Calculated properties

With PBEsol, we obtain for LaPdZnGa2 in I-4m2 a minimum optical phonon frequency ω_min at the Γ point (imaginary modes negative) of 31.97 cm⁻¹. Calculations on ordered InP0.5Sb0.5 in Cm with PET-OMat-S (machine-learned potential) yield a minimum optical phonon frequency ω_min at the Γ point (imaginary modes negative) of 35.50 cm⁻¹. Calculations on Ta2S3 in P2_1/m with PBEsol yield a minimum optical phonon frequency ω_min at the Γ point (imaginary modes negative) of 90.54 cm⁻¹. With PET-OMat-S (machine-learned potential), we obtain for BaPdTe in I4_1md a minimum optical phonon frequency ω_min at the Γ point (imaginary modes negative) of 46.92 cm⁻¹. Calculations on La3Ni4Si2 in C2/m with PBEsol yield a minimum optical phonon frequency ω_min at the Γ point (imaginary modes negative) of 52.14 cm⁻¹. Calculations on Hf6Sn2Ge in P-62m with PET-OMAD-S (machine-learned potential) yield a minimum optical phonon frequency ω_min at the Γ point (imaginary modes negative) of 76.04 cm⁻¹. With PBEsol, we obtain for ThNiPb in F-43m a minimum optical phonon frequency ω_min at the Γ point (imaginary modes negative) of 126.5 cm⁻¹. With PET-OMAD-S (machine-learned potential), we obtain for KLi2AsBr6 in R-3 a minimum optical phonon frequency ω_min at the Γ point (imaginary modes negative) of 54.72 cm⁻¹.